| crystal | space group | case | method | remark | result |
|---|---|---|---|---|---|
| Zr3HfCu2 | P4/mmm | - | HSE06 | - | calculated VBM–CBM gap 0.00 eV |
| LaAgSb | P-6m2 | - | r²SCAN | - | heat of formation -0.84 eV atom⁻¹ |
| IrRhZn4Si2 | P-6m2 | - | PBEsol | - | electron-phonon resistivity at 300 K 13.3 μΩ cm |
| Mg4SSe3 | Pm-3m | under uniaxial strain of +0.8% in the [110] direction | PBEsol | - | frequency of the lowest Γ-point optical mode (negative values denote imaginary frequencies) 79.63 1/cm |
| Pt5Pb | Cmmm | - | HSE12s | without LO-TO splitting | highest Γ-point phonon frequency 174 1/cm |
| Be2HgZnSe4 | P3m1 | - | PBEsol | - | hole effective mass (harmonic mean over directions) 0.268 m_0; shear modulus (VRH average) 28.15 GPa; aggregate Young's modulus Y (VRH) 73.73 GPa; elastic stiffness constant C11 96.44 GPa; elastic stiffness constant C12 41.98 GPa |
| In2ZnSiTe4 | I-42m | - | PBEsol | - | heat of formation -0.18 eV atom⁻¹ |
| Zn2Hg2SSeTe2 | Cmm2 | - | r²SCAN | doubtful: the gap is so narrow that the bands may be inverted | hole effective mass (harmonic mean over directions) 0.074 m_0 |
| Ni2Ge | P6_3/mmc | -1% biaxial strain parallel to (0001) | PBEsol | - | mean density of states in a window of roughly ±0.2 eV centred on EF 0.600 states/eV per atom; strain energy Es 3.414 meV/atom; average of the two in-plane principal stresses (tension taken as positive) -4.747 GPa |
| Hf2CAs | R3m | - | HSE06 | - | heat of formation -1.04 eV atom⁻¹ |
| Fr2KIBr2 | C2/m | - | PBEsol | - | polycrystalline transverse sound velocity 1.085 km/s; elastic Debye temperature θD 99.91 K |
| CuBSSe | Cc | - | HSE06 | - | cell volume per atom 15.5 Å^3/atom |
| Mg4PdSn | I422 | - | HSE06 | - | frequency of the lowest Γ-point optical mode (negative values denote imaginary frequencies) 77.05 1/cm |
| SnSiC | Imm2 | - | PET-OMat-S (machine-learned potential) | without LO-TO splitting | highest Γ-point phonon frequency 578 1/cm |
| RhPdZnAl | P4mm | +1.5% uniaxial strain along [110] | SOGGA | - | mean density of states in a window of roughly ±0.2 eV centred on EF 0.287 states/eV per atom; mean carrier speed at the Fermi energy 6.170 10⁵ m/s; strain energy Es 2.163 meV/atom; uniaxial stress (tension positive) 3.591 GPa |
| B4N2PAs | R3m | - | mBEEF | doubtful: it includes the strain energy of another functional's geometry | heat of formation -0.17 eV atom⁻¹ |